DFT results

r²SCAN gives a Zn atom (with a share of the trapped electrons; neighbours O at 1.95, 1.99 and 2.04 Å; nearest metal Zn at 2.47 Å; 1.82 Å from the defect) at an O vacancy (charge 0; the missing O was bonded to 1 Ga and 3 Zn; nearest metals Ga at 1.6 Å, Zn at 1.8 Å, Zn at 1.8 Å, Zn at 3.1 Å and Ga at 3.4 Å) in InGaZnO4 (amorphous, quench rate = 3 K/ps) (remark: such values missed their lab check; a learned potential made the glass) a ⁶⁷Zn NQCC (C_Q) of -16.0 MHz and an asymmetry parameter η of the electric field gradient tensor of 0.30.